gaseous dicobalt hexacarbonyl tert-butylacetylene (CCTBA), C atom (bonded to 2 C and 2 Co), free molecule
functional: r2SCAN ΔSCF on r2SCAN+rVV10 geometries
C 1s CEBE (vs. vacuum, calibrated to one measured line): 290.32 eV
C 1s core-level shift with respect to C bound to 4 H atoms in gaseous CH4: -0.52 eV
initial-state C 1s chemical shift referenced to C bonded to 4 H atoms in the free CH4 molecule: 1.98 eV
final-state contribution to the C 1s core-level shift relative to C bonded to 4 H in gas-phase CH4: -2.50 eV

Pca2₁ HfO2 with 3.12% Sc on cation sites and 1.56% F on anion sites, no applied stress, Hf31ScO63F quasirandom supercell (one configuration), homogeneous reversal via polar-spacer layer interchange
functional: GGA-PBEsol
remark: not checked against measurements; another path to the same state is lower
energy barrier to polarisation reversal, ΔEb: 94.8 meV per formula unit

bare W(110), reaction Mo(PhEt)2 → C16H19Mo* + H* (by C-H scission; Mo(PhEt)2 = bis(ethylbenzene)molybdenum) at a full inhibitor layer of butanethiol (bound by BuSH → C4H9* + S* + ½ H2; 2.7 per nm²), 1.48 nm² cell
functional: optB88-vdW//r2SCAN+rVV10
remark: not checked against measurements; a structure isn't fully relaxed; an unconfirmed saddle; the inhibitors move aside, over an unknown barrier
ΔE‡ relative to the separated reactants: 0.23 eV
change in transition-state energy due to the inhibitor (inhibited − uninhibited, most favorable site on each): 3.12 eV

CCCHCCC(ads) on Mo(321)
functional: RPBE//rev-vdW-DF2
remark: the same calculation in rev-vdW-DF2 missed its lab check
formation energy relative to CH4(g) and H2(g): 7.84 eV

a-InGaO (In:Ga = 3:1), Ga atom (bonded to 5 O; 3.83 Å from the defect) at interstitial H (charge -1; as a hydroxyl; nearest metals In at 2.6 Å, Ga at 2.6 Å, In at 2.8 Å, In at 2.8 Å and In at 3.1 Å)
functional: HSE06 on r2SCAN geometries
remark: such values missed their lab check; a learned potential made the glass; it may ionize in a larger cell; metals trap two of the electrons, and in HSE06 such forms are almost never as stable as charge +1; includes a lasting rearrangement of the glass
⁷¹Ga quadrupole coupling constant (C_Q): -14.2 MHz

amorphous multicomponent oxide with In, Ga and Zn cations in a mole ratio of 1:1:2, Zn atom (bonded to 4 O and 1 H; to 4 O without the defect; 1.93 Å from the defect) at interstitial H (charge -1; as H on metal; nearest metals Ga at 1.6 Å, Zn at 1.9 Å, Zn at 2.3 Å, In at 3.0 Å and Zn at 3.2 Å)
functional: r²SCAN
remark: not checked against measurements; a learned potential made the glass; usually not the lowest form at this charge; includes a lasting rearrangement of the glass; without the cell's charged background, about 0.2 eV higher per unit of positive charge; with the core hole its sign may differ
ΔEB(Zn 1s, initial state) with respect to the pristine-film Zn average: 0.49 eV
initial-state Zn 1s core-level binding energy shift relative to the same atom in the defect-free structure: 0.13 eV

gaseous SiFI3, name: fluorotriiodosilane
functional: B2GP-PLYP-D3(BJ)//ωB97X-D3(BJ)
vertical ionization energy: 9.44 eV
adiabatic ionization energy (AIE): 9.34 eV

Cu [Fm-3m], solute Ru on the (111) surface, unreconstructed, with the B step (close-packed, with a triangular microfacet), on the vicinal (332) surface with terraces 11.7 Å wide, one Ru per 7.6 Å of step
functional: r2SCAN+rVV10 on rescaled PBEsol geometries
remark: not checked against measurements; relaxed with another moment than this method's
energetic preference for the best step site over the best terrace site (positive for accumulation at steps): 0.26 eV
step energy change Δβ per unit length (Ru moved from terrace to step): -34 meV/Å
log10 of the step-to-terrace site occupancy ratio (most stable site of each, dilute Boltzmann estimate at 25 °C): 4.4
log10 of the step-to-terrace site occupancy ratio (most stable site of each, dilute Boltzmann estimate at 200 °C): 2.8
log10 of the step-to-terrace site occupancy ratio (most stable site of each, dilute Boltzmann estimate at 400 °C): 1.9

wurtzite-structure AlN with 8.33% of its cation sites occupied by Yb, stress-free, Al44Yb4N48 SQS supercell, one configuration
functional: r2SCAN+rVV10
theoretical density: 4.075 g cm⁻³
effective frequency of polar phonons polarized perpendicular to c: 647 cm⁻¹
effective polar phonon frequency parallel to c: 577 cm⁻¹

Ir(111), with a quarter layer of O in fcc hollows (2×2), N atom (bonded to 2 H and N, and to Ir of the surface) of intact adsorbed N2H4, coverage 0.98 per nm²
functional: RPBE ΔSCF on r2SCAN+rVV10 geometries
remark: not checked against measurements
ΔBE(N 1s) vs. N bonded to 2 H and N in N2H4(g) after adding Φ of the adsorbate-free surface: 0.19 eV

reaction Ti(CH3NCH2)(N(CH3)2)2(Cp)* → Ti(N(CH3)2)2(Cp)* + CH3NCH2* on N/Ti-terminated TiN(100)
functional: RPBE//rev-vdW-DF2
activation barrier relative to the adsorbed reactant: 1.27 eV

tetragonal YPd2Si2 [I4/mmm], r2SCAN-relaxed structure
functional: r2SCAN + Boltzmann transport with a constant mean free path
remark: this method missed its lab check; the bands' parts of the mean Hall coefficient nearly cancel, so unequal scattering could change even its sign
ordinary Hall coefficient for B ∥ a and ωcτ ≪ 1 at 295 K (RH < 0 for electrons): 1.30 ×10⁻¹⁰ m³/C
low-field ordinary RH (295 K, H ∥ c): -1.04 ×10⁻¹⁰ m³/C
ordinary Hall coefficient R0 in the weak-field limit at 295 K, averaged over directions (negative for electron-like carriers): 0.523 ×10⁻¹⁰ m³/C

YAG (Y3Al5O12), Sb incorporated on the Y sublattice, using elemental reference phases for the atomic chemical potentials
functional: rev-vdW-DF2 with HSE06 band edges
remark: not checked against measurements
formation energy ΔEf with the Fermi level at the center of the bandgap: 7.12 eV
preferred defect charge q with the electron chemical potential at mid-gap: 0.00 e

interstitial H near the interface of amorphous HfO2 on amorphous InGa3Zn2O8, 6.3 Å into the amorphous InGa3Zn2O8 from interface 1, bonded to 1 O at charge +1, bonded to 1 Ga + 1 Zn at charge -1
functional: r²SCAN
remark: one site in one model; shallow levels aren't counted; includes a wider rearrangement of the stack
q for E_VBM ≤ EF ≤ E_CBM in a-InGa3Zn2O8: 1 e

zinc-blende GaAs [F-43m], As-site vacancy adjacent to a H interstitial defect, charge -1, spin 1/2, about C1 symmetry, nucleus: As with 4 Ga at 2.44 to 2.48 Å, 2.48 Å from the atom with the most spin
functional: PBEsol on HSE06 geometries
remark: this charge is never the stable one
⁷⁵As NQCC: 23.0 MHz
Voronoi spin population of the atom: 0.053 electrons

clean Ru(0001) surface, N atom (in C2H6N; bonded to 2 C, and to 2 Ru of the surface) of the adsorbed product of the step Ti(NMe2)4 → Ti(NMe2)3* + NMe2*, adsorbate coverage of 0.99 per nm²
functional: r2SCAN ΔSCF on r2SCAN+rVV10 geometries
remark: its lab check passed, but had no case like this; the product may have lower forms
N 1s core-level binding energy relative to EF (calibrated against one experimental peak): 398.42 eV